Calculations on a (001)-oriented orthorhombic ScCa2O3 surface (#71) (9.9-Å-thick slab) with HSE (remark: doubtful: it includes the strain energy of another functional's geometry) yield a surface energy of 0.49 J/m². Calculations on a (001)-oriented monoclinic Zn4Ag surface (#12) (11.0-Å-thick slab) with GGA-PBEsol yield a surface energy of 1.05 J/m². Calculations on a (010)-oriented monoclinic MoWLa2C3 surface (#8) (3.4-Å-thick slab) with HSE (remark: doubtful: it includes the strain energy of another functional's geometry) yield a surface energy of 1.55 J/m². With r²SCAN, we obtain for a (110)-oriented tetragonal MnWTa2 surface (#123) (8.8-Å-thick slab) (remark: doubtful: a missing or small moment may come from starting with too little spin, or none) a surface energy of 3.10 J/m². Calculations on a (010)-oriented monoclinic Ga2LaSr surface (#11) (10.8-Å-thick slab) with HSE (remark: doubtful: it includes the strain energy of another functional's geometry) yield a surface energy of 0.89 J/m². Calculations on a (100)-oriented orthorhombic ordered Cd0.6Hg0.4Se0.2Te0.8 surface (#44) (4.6-Å-thick slab) with MACE-MPA-0 (machine-learned potential) yield a surface energy of 0.11 J/m². With HSE, we obtain for the (110) surface of HfTi2C3 (I4/mmm) (13.3 Å film) (remark: doubtful: it includes the strain energy of another functional's geometry) a surface energy of 1.68 J/m². Calculations on the (100) surface of CsCuF3 (P4/mbm) (9.7 Å film) with DFT-LDA (remark: doubtful: it includes the strain energy of another functional's geometry) yield a surface energy of 0.45 J/m². With GGA-PBEsol, we obtain for a (100)-oriented orthorhombic IrCr surface (#65) (8.6-Å-thick slab) a surface energy of 3.32 J/m². Calculations on a (100)-oriented monoclinic GaInAu3Sb surface (#11) (7.7-Å-thick slab) with HSEsol (remark: doubtful: it includes the strain energy of another functional's geometry) yield a surface energy of 0.77 J/m². Calculations on a (110)-oriented tetragonal Al2AgMn surface (#123) (9.8-Å-thick slab) with DFT-LDA (remark: doubtful: it includes the strain energy of another functional's geometry) yield a surface energy of 1.89 J/m². Calculations on a (110)-oriented tetragonal yttrium tantalate surface (#109) (9.8-Å-thick slab) with r²SCAN yield a surface energy of 0.97 J/m². Calculations on the (11-20) surface of Ir7Rh2 (P-31m) (9.4 Å film) with TM (remark: doubtful: it includes the strain energy of another functional's geometry) yield a surface energy of 3.39 J/m². Calculations on the (110) surface of Sc2RuPd (P4/mmm) (4.6 Å film) with GGA-PBEsol yield a surface energy of 1.72 J/m². Calculations on a (001)-oriented monoclinic Zn3CuPt surface (#15) (8.7-Å-thick slab) with GGA-PBEsol yield a surface energy of 1.23 J/m². Calculations on the (10-10) surface of Ti3Cu4Si2 (P-62m) (20.9 Å film) with vdW-DF3-opt2 (remark: doubtful: it includes the strain energy of another functional's geometry) yield a surface energy of 2.45 J/m².